Simulation summary

crystal & symmetry & method & computed band-gap energy [eV] \\
\hline
PdCu$_{3}$Ag$_{5}$ & #44 & r2SCAN+rVV10 & 0.00 \\